According to GGA-PBEsol, a (001)-oriented rock-salt TiC surface [Fm-3m] (6.4 Å film) has a density of states N(E) averaged over approximately E_F ± 0.2 eV of 0.195 states/eV per atom.
According to GGA-PBEsol, the (100) surface of C54 TiGe2 [Fddd] (11.2 Å film) has a density of states N(E) averaged over approximately E_F ± 0.2 eV of 0.641 states/eV per atom.
According to r2SCAN meta-GGA, a (100)-oriented YTiGe surface [P4/nmm] (10.0 Å film) has a density of states N(E) averaged over approximately E_F ± 0.2 eV of 1.150 states/eV per atom.
According to DFT-LDA, the (110) surface of fluorite-type Al2Cu [Fm-3m] (8.1 Å film) has a density of states N(E) averaged over approximately E_F ± 0.2 eV of 0.471 states/eV per atom.
At the GGA-PBEsol level, the (10-10) surface of ThNiIn [P-62m] (6.3 Å film) shows a density of states N(E) averaged over approximately E_F ± 0.2 eV of 1.128 states/eV per atom.
At the GGA-PBE level, AgInSn [P3m1] shows a density of states N(E) averaged over approximately E_F ± 0.2 eV of 0.441 states/eV per atom.
At the GGA-PBE level, a (010)-oriented Sn5Sb surface [Cm] (6.0 Å film) (remark: doubtful) shows a density of states N(E) averaged over approximately E_F ± 0.2 eV of 0.432 states/eV per atom.
At the LDA (VWN) level, a (10-11)-oriented Mg surface [R-3m] (11.0 Å film) shows a density of states N(E) averaged over approximately E_F ± 0.2 eV of 0.445 states/eV per atom.